DFT results

With PBE, we obtain for Pt4Ag4Mg3Pb (Pmm2, orthorhombic) (remark: doubtful: it includes the strain energy of another functional's geometry) an E_mix (ref. PtAgPb and PtAgMg, both Imma) of -9.665 meV atom⁻¹.